DFT-LDA gives monoclinic Hf<sub>4</sub>PtSi<sub>3</sub> (Pm, No. 6) (+4.5% biaxial strain in the (001) plane, other dimensions held) a calculated band gap of 0.00 eV.
GGA-PBE predicts that 27R-SiC (+1% biaxial strain in the (0001) plane) has a calculated band gap of 1.99 eV. In the lab, unstrained SiC (21R) shows a band gap of 2.85 eV (4 K, indirect, exciton energy gap (exciton binding energy not added)).